Calculated properties

r²SCAN predicts that CaHfIr$_2$Al in I$\bar{4}$m2, no. 119 has a ΔE$_f$ of -0.84 eV atom⁻¹.
GGA-PBEsol gives V$_2$WTi$_2$ in R$\bar{3}$m, no. 166 an average volume per atom of 14.6 Å^3/atom.
GFN1-xTB (tight binding) gives IrPd$_7$ in Fm$\bar{3}$m, no. 225 an average volume per atom of 15.6 Å^3/atom.
r2SCAN50 gives Sr$_2$SnI$_6$ in C2/m, no. 12 (+1.5% biaxial strain in the (001) plane) a theoretical band-gap energy of 5.07 eV.
r²SCAN predicts that ordered SrMg$_{0.5}$Zn$_{0.5}$ in P4/mmm, no. 123 (+3.38% shear strain between [100] and [001]) has a DOS near E$_F$ (about ±0.2 eV) of 0.753 states/eV per atom, an average Fermi velocity of 4.479 10⁵ m/s, an energy difference ΔE with respect to the unstrained lattice of 2.754 meV per atom and a shear stress component of 0.774 GPa.
GGA-PBEsol gives RbZnP in P6$_3$/mmc, no. 194 a ΔE$_f$ of -0.41 eV atom⁻¹.
GGA-PBEsol predicts that Li$_2$RhO$_2$F in P$\bar{3}$m1, no. 164 has an electron effective mass of 1.31 m_0.
TM gives rhombohedral ZnB2GeO6 in R-3 an average volume per atom of 8.8 Å^3/atom.